r2SCAN gives neutral Ta on the Mo site (next to 4 Mo and 4 Ta) in Ta₂Mo₃ intermetallic (space group R3̄m) (35-atom cell, Ta-rich) a formation energy of -0.28 eV.
rev-vdW-DF2 gives TiZrHfS₃Se₃ (space group Cm) an energy of mixing from HfZr2S3Se3 and HfTi2S3Se3 in the Cm structure of 7.777 meV/atom.
r2SCAN+rVV10 predicts that the (112̄0) surface plane of radium cadmium arsenide RaCd₂As₂ (space group P3̄m1) (9.1 Å film) has an electron affinity of 3.25 eV.
SCAN+rVV10 gives a neutral Sc vacancy (next to 6 N) in SnSc₃CN (space group P3̄m1) (36-atom cell, from the pure elements) (remark: doubtful: it includes the strain energy of another functional's geometry) a formation energy of 4.22 eV.